ScAu4 (I4/m) by HSE06 → computed band gap 0.0 eV
Hf2CoNi3Si4 (hafnium cobalt nickel silicide) (P-4m2) by rVV10 → density of states within about 0.4 eV of the Fermi level 0.590 states/eV per atom, spin polarisation near the Fermi level 1.59 %, largest spin moment on one atom 0.535 μB
MnRh5Se8 (manganese rhodium selenide) (I-4m2), Mo_Rh center (4-fold site), 1/10 substitution by PBEsol (remark: doubtful) → lattice constant a 7.289 Å, lattice constant c 10.22 Å, mean distance from the doped site to its 4 nearest neighbours 2.397 Å, change in volume per atom 1.149 %
FeNb2S6 (iron niobium sulfide), P_S center (site 1 of 3) in a sheet, 1/18 substitution by r2SCAN+rVV10 (remark: doubtful: the cell's symmetry or starting geometry may have kept it from a lower structure) → work function 5.8 eV